{"formula": "YLuGe2", "sg": "#38", "xc": "r2SCAN", "mean energy of a set of vacancies [eV]": 1.77}